First-principles data

* CoNi₃Cu₂ (100) surface (Pmn2₁), 3.7 Å slab: r2SCAN meta-GGA surface energy σ 2.20 J m⁻²
* BaSn2O3 (Imma), (001) surface, 10.3 Å film: GGA-PBEsol surface energy σ 0.29 J m⁻²
* RbH2OF (Pnma), (010) surface, 4.1 Å film: GGA-PBEsol (remark: doubtful: the cells may differ in a second way, such as a distortion that only some of them made, so their differences needn't come from the stated change) surface energy σ 0.23 J m⁻²
* TiNiAl2 (P3m1), (11-20) surface, 8.4 Å film: BEEF-vdW (remark: doubtful: it includes the strain energy of another functional's geometry) surface energy σ 1.57 J m⁻²